compound	symmetry	theory	result
V2ZnAl	P4/mmm, No. 123	r²SCAN	average imaginary part of the interband relative permittivity (800–2500 nm) 16
Zr2VSe4	C2/m	r²SCAN	density of states at the Fermi level 0.38 per eV per atom
ThZr2Sn	Cmcm, No. 63	r²SCAN	orbital-resolved DOS at EF for Th 6d (eV⁻¹ per Th atom) 0.91; orbital-resolved DOS at EF for Th 5f (eV⁻¹ per Th atom) 0.15; orbital-resolved DOS at EF for Zr 4d (eV⁻¹ per Zr atom) 0.66; orbital-resolved DOS at EF for Sn 5s (eV⁻¹ per Sn atom) 0.013; orbital-resolved DOS at EF for Sn 5p (eV⁻¹ per Sn atom) 0.24
La5P4Te	Immm, No. 71	r²SCAN+rVV10	elastic shear modulus 44.4 GPa; E 111 GPa; Poisson ratio (ν) 0.25; density ρ 5.46 g/cm³; bulk modulus of elasticity 74.6 GPa; universal anisotropy index A^U 0.96
RbMn(NO2)3	R3, No. 146	r²SCAN+U	volume per atom 13.0 Å³ per atom
CuAu2Zn3	Cmmm, No. 65	r²SCAN	average atomic basin volume of copper from Bader analysis 12.8 Å^3; average atomic basin volume of gold from Bader analysis 19.8 Å^3; average atomic basin volume of zinc from Bader analysis 11.8 Å^3
Cs3Sc3NpSe8	R-3m	r²SCAN+rVV10	absolute value of eQV_zz/h at the scandium nucleus 1.52 MHz; Sc NQR frequency ν_NQR (highest line) 0.319 MHz
CoPaI6	P-31m	r²SCAN+U+rVV10	minimum Co–I interatomic distance 2.85 angstrom; minimum Pa–I interatomic distance 2.94 angstrom